DFT results

At the LDA level, Ba$_{2}$ZrTiO$_{6}$ (barium zirconium titanium oxide) (No. 123) (biaxial ε$_{∥}$ = +3%, (100) plane) shows an electron effective mass m* of 0.60 m_0.
According to LDA, WMoS2Se2 (P3m1) (-1% biaxial strain in the (0001) plane) has an electron effective mass m* of 0.47 m_0.
At the GLLB-SC level, Cd$_{3}$SSe$_{2}$ (No. 146) (biaxial ε$_{∥}$ = +1%, (0001) plane) shows an electron effective mass m* of 0.12 m_0.
According to vdW-DF2, Rb$_{4}$GeS$_{4}$ (No. 215) has an electron effective mass m* of 0.40 m_0.